Q: What does DFT-r2SCAN give for V4WIr5 (P4/mmm)?
A: The interband ε2 (3 eV) is 28 and the interband ε2 (5 eV) is 12.

Q: What does DFT-r2SCAN give for Ho3Cu4Ge4 (Immm, orthorhombic)?
A: The interband ε2 (3 eV) is 17 and the interband ε2 (5 eV) is 9.5.

Q: What does DFT-r2SCAN give for BaPd3O4 (Pm-3n, cubic)?
A: The interband ε2 (3 eV) is 6.2 and the interband ε2 (5 eV) is 4.7.

Q: What does DFT-r2SCAN give for Sc3Rh4Ga (R-3m, rhombohedral)?
A: The interband ε2 (3 eV) is 9.1 and the interband ε2 (5 eV) is 16.

Task: estimate the DFT-r2SCAN result for Y3PdZn3Si2 (P-62m, hexagonal).
Answer: interband ε2 (3 eV) 15 and interband ε2 (5 eV) 8.7

Task: estimate the DFT-r2SCAN result for PdCu2Zn4 (I4/mmm, tetragonal).
Answer: interband ε2 (3 eV) 6.4 and interband ε2 (5 eV) 5.8

Q: What does r2SCAN+rVV10 give for TlBa5I4 (I4/m)?
A: The interband ε2 (0.5 eV) is 25, the interband ε2 (0.75 eV) is 17, the interband ε2 (1 eV) is 13, the interband ε2 (1.25 eV) is 9.2, the interband ε2 (1.5 eV) is 6.7 and the interband ε2 (2 eV) is 5.3.

Task: estimate the DFT-r2SCAN result for ScMg2Au (P4mm).
Answer: interband ε2 (0.5 eV) 44, interband ε2 (0.75 eV) 37, interband ε2 (1 eV) 37, interband ε2 (1.25 eV) 31, interband ε2 (1.5 eV) 29 and interband ε2 (2 eV) 17

Q: What does DFT-r2SCAN give for BaAu2Ga6 (P4/mmm, tetragonal)?
A: The interband ε2 (0.5 eV) is 141, the interband ε2 (0.75 eV) is 91, the interband ε2 (1 eV) is 46, the interband ε2 (1.25 eV) is 34, the interband ε2 (1.5 eV) is 25 and the interband ε2 (2 eV) is 21.

Q: What does DFT-r2SCAN give for Sc6Sn2As (P-62m, hexagonal)?
A: The interband ε2 (0.5 eV) is 42, the interband ε2 (0.75 eV) is 25, the interband ε2 (1 eV) is 17, the interband ε2 (1.25 eV) is 20, the interband ε2 (1.5 eV) is 20 and the interband ε2 (2 eV) is 16.

Q: What does DFT-r2SCAN give for Pa2GeAs3 (P-4m2)?
A: The interband ε2 (3 eV) is 15 and the interband ε2 (5 eV) is 11.

Task: estimate the DFT-r2SCAN result for Ag5Al6 (C2/m, monoclinic).
Answer: interband ε2 (3 eV) 8.6 and interband ε2 (5 eV) 3.1